the aqueous oxidation of the Ge-H bond of Ge(SiH3)2(OH)-H (a cluster model of SiGe) by peracetic acid, 3 further explicit waters, etchant at 1 mol/L, one-step oxidation / ωB97M-V/SMD//B3LYP-D4 (remark: this method missed its lab check; probably too high, as this functional overestimates saddles with a long O-O bond) / G_TS − ΣG(isolated reactants) (25 °C, Ge-O and H-O formed, Ge-H and O-O cleaved, 2 H transferred): 126.6 kJ/mol
aqueous-phase hydrolysis of the Mo-O linkage by water in the MoO2(OH)-OMoO2OH cluster representing MoO3, 3 further explicit waters, in pure water, hydrolysis / PBE0-D3(BJ)/SMD//B3LYP-D4 (remark: this method missed its lab check; in ωB97M-V/SMD it lies below a neighboring minimum, so is no barrier from that side; includes the metal's uptake of water; the metal may hold too few waters; forms with a further bridge, which can be much lower, were left out) / G(TS) − ΣG(isolated reactants) for Mo–O bond cleavage at 25 °C: 10.3 kJ/mol
cleavage of the germanium–hydrogen bond by aqueous F⁻ in germanium modeled as a GeH(GeH3)2–H cluster, no further explicit waters, etchant at 1 mol/L, direct path with no adduct / LC-ωPBE-D3(BJ)/SMD//B3LYP-D4 (remark: this method missed its lab check; no saddle was found, so a constrained structure stands in for it; in ωB97M-V/SMD it lies below a neighboring minimum, so is no barrier from that side; with so few waters the separated reactants lie too high, so the etchant seems too reactive) / free-energy barrier from the separated reactants for Ge–F bond formation and Ge–H bond cleavage at 25 °C: 121.9 kJ/mol
the aqueous cleavage of the Si-Br bond of SiH3-Br by OH⁻, 3 further explicit waters, etchant at 1 mol/L, direct path with no adduct / LC-ωPBE-D3(BJ)/SMD//B3LYP-D4 (remark: this method missed its lab check; no saddle was found, so a constrained structure stands in for it; in ωB97M-V/SMD it lies below a neighboring minimum, so is no barrier from that side) / Gibbs free energy of the transition state (Si–O formation, Si–Br cleavage and H transfer) relative to the separated reactants at 25 °C: 31.0 kJ/mol
OH⁻-induced splitting of the Ti–O bond in a water-solvated titanium silicate cluster (Ti(OH)3-OSi(OH)3), 3 further explicit waters, etchant at 1 mol/L, hydrolysis / r2SCAN-D4/SMD//B3LYP-D4 (remark: this method missed its lab check; the vibrations don't confirm a saddle; includes the metal's uptake of water; the metal may hold too few waters; forms with a further bridge, which can be much lower, were left out) / G(TS) − ΣG(isolated reactants) for Ti–O bond cleavage at 25 °C: -18.2 kJ/mol
the aqueous cleavage of the Si-Br bond of Si(SiH3)3-Br (a cluster model of silicon after a halogen's etch) by OH⁻, 3 further explicit waters, etchant at 1 mol/L, direct path with no adduct / r2SCAN-D4/SMD//B3LYP-D4 (remark: this method missed its lab check; no saddle was found, so a constrained structure stands in for it; in ωB97M-V/SMD it lies below a neighboring minimum, so is no barrier from that side) / Gibbs free energy of the transition state (Si–O formation, Si–Br cleavage and H transfer) relative to the separated reactants at 25 °C: 31.8 kJ/mol
aqueous cleavage of the Sn-O bond of Sn(CH3)(OH)2-OSn(OH)2CH3 (a cluster model of a tin-oxo resist) by OH⁻, 3 further explicit waters, etchant at 1 mol/L, hydrolysis / ωB97M-V/SMD//B3LYP-D4 (remark: this method missed its lab check; no saddle was found, so a constrained structure stands in for it; includes the metal's uptake of water; the metal may hold too few waters; forms with a further bridge, which can be much lower, were left out) / G(TS) − ΣG(isolated reactants) for Sn–O bond cleavage at 25 °C: -26.2 kJ/mol
aqueous oxidation of the Ge-Ge bond of GeH3-GeH3 (a cluster model of germanium) by peracetic acid, 3 further explicit waters, etchant at 1 mol/L, one-step oxidation / ωB97M-V/SMD//B3LYP-D4 (remark: this method missed its lab check; probably too high, as this functional overestimates saddles with a long O-O bond) / Gibbs energy of the transition state relative to the separated reactants (2 Ge-O bonds form, Ge-Ge breaks and O-O breaks, 25 °C): 156.3 kJ/mol
aqueous oxidation of the Ge-Ge bond of GeH3-GeH3 (a cluster model of germanium) by HO2⁻, 3 further explicit waters, etchant at 1 mol/L, one-step oxidation / ωB97M-V/C-PCM//B3LYP-D4 (remark: this method missed its lab check; probably too high, as this functional overestimates saddles with a long O-O bond) / Gibbs energy of the transition state relative to the separated reactants (2 Ge-O bonds form, Ge-Ge breaks, O-O breaks and H transfer, 25 °C): 114.0 kJ/mol
Ge-H oxidation of GeH(GeH3)2-H (Ge cluster model) by CH3COOOH(aq), 3 further explicit waters, etchant at 1 mol/L, one-step oxidation / ωB97M-V/SMD//B3LYP-D4 (remark: this method missed its lab check; probably too high, as this functional overestimates saddles with a long O-O bond) / G_TS − ΣG(isolated reactants) (25 °C, Ge-O and H-O formed, Ge-H and O-O cleaved, 2 H transferred): 124.7 kJ/mol
the aqueous cleavage of the Si-Si bond of SiH2(SiH3)-SiH3 (a cluster model of silicon) by HF with HCl, 3 further explicit waters, etchant at 1 mol/L, its parts already together, direct path with no adduct / PBE0-D3(BJ)/SMD//B3LYP-D4 (remark: this method missed its lab check) / ΔG_TS vs. isolated reactants (Si–F formation + Si–Si scission + 3 H transfers, T = 25 °C): 135.5 kJ/mol / ΔG(separated reactants → product complex) at 25 °C: -33.3 kJ/mol
Si–Cl bond-breaking reaction of SiH(SiH3)2–Cl, a cluster model for Si following halogen-based etching, with OH⁻(aq), 3 further explicit waters, etchant at 1 mol/L, direct path with no adduct / PBE0-D3(BJ)/SMD//B3LYP-D4 (remark: this method missed its lab check; no saddle was found, so a constrained structure stands in for it; in ωB97M-V/SMD it lies below a neighboring minimum, so is no barrier from that side) / Gibbs free energy of the transition state (Si–O formation, Si–Cl cleavage and H transfer) relative to the separated reactants at 25 °C: 38.5 kJ/mol
Ge–Te bond cleavage in GeH2(OH)-TeGeH3 (a cluster model of GeTe) by H3PO4 in aqueous solution, 3 further explicit waters, etchant at 1 mol/L, direct path with no adduct / ωB97M-V/C-PCM//B3LYP-D4 (remark: this method missed its lab check; the vibrations don't confirm a saddle) / free-energy barrier from the separated reactants for Ge–O bond formation and Ge–Te bond cleavage at 25 °C: 79.8 kJ/mol
Ge(SiH3)(OH)2-SiH3 + H2O2 reaction in water (Ge–Si bond oxidation, cluster model of SiGe), no further explicit waters, etchant at 1 mol/L, one-step oxidation / ωB97M-V/SMD//B3LYP-D4 (remark: this method missed its lab check; probably too high, as this functional overestimates saddles with a long O-O bond) / Gibbs energy of the transition state relative to the separated reactants (Ge-O forms, Si-O forms, Ge-Si breaks, O-O breaks and H transfer, 25 °C): 159.2 kJ/mol
Si–Cl bond-breaking reaction of SiH2(SiH3)–Cl, a cluster model for Si following halogen-based etching, with OH⁻(aq), 3 further explicit waters, etchant at 1 mol/L, direct path with no adduct / ωB97M-V/SMD//B3LYP-D4 (remark: this method missed its lab check; no saddle was found, so a constrained structure stands in for it; in ωB97M-V/SMD it lies below a neighboring minimum, so is no barrier from that side) / Gibbs free energy of the transition state (Si–O formation, Si–Cl cleavage and H transfer) relative to the separated reactants at 25 °C: 28.6 kJ/mol
oxidation of the Si-Si linkage in Si(OH)3-SiH3 (a molecular model of silicon) in aqueous media with Br2 as the oxidant, 3 further explicit waters, etchant at 1 mol/L, one-step oxidation / LC-ωPBE-D3(BJ)/SMD//B3LYP-D4 (remark: this method missed its lab check) / Gibbs energy of the transition state relative to the separated reactants (2 Si-Br bonds form, Si-Si breaks and Br-Br breaks, 25 °C): 94.7 kJ/mol / ΔG(separated reactants → product complex) at 25 °C: -337.0 kJ/mol